Calculated properties

| crystal | symmetry | functional | remark | total magnetic moment per atom [μ_B/atom] |
|---|---|---|---|---|
| Pt3Sn | I4/mmm | PBE | - | 0.00 |
| Ga(OH)F2 | Ima2 | r²SCAN+rVV10 | - | 0.00 |
| NaGaH4 | Cmcm | r2SCAN | - | 0.00 |
| W2Fe5Al3 | I4/m | r2SCAN | - | 0.00 |
| Li5Cr8Mo3O19 | P1 | PBE0 | - | 0.09 |
| MnTiI2Cl2 | P-3m1 | r²SCAN+U+rVV10 | the magnetic order is undecided | 1.17 |
| PbCoCl4 | I-42d | r²SCAN+U | - | 0.00 |
| NbSeBr | P-4m2 | r²SCAN+rVV10 | - | 0.00 |
| LaCo2Al3 | P6/mmm | r2SCAN | - | 0.00 |
| Na2CuV2F14 | C2 | HSE06+D3 | - | 0.00 |
| LuOBr | Pmmn | rev-vdW-DF2 | - | 0.00 |
| Mg3Nb2O8 | Cmce | HSE06 | - | 0.00 |
| TlInTe2 | I-42d | r2SCAN | - | 0.00 |
| Ti2ReMn3 | P6_3/mmc | r2SCAN | - | 0.00 |
| Pd3Sn7Sb2 | P3m1 | PBE | - | 0.00 |
| AcAgO2 | R-3m | r2SCAN | - | 0.00 |